Formula & Symmetry & Functional & Volume [Å³/atom] \\
\hline
CsRbTl2F4 & P2/m & DFT (r2SCAN) & 23.1 \\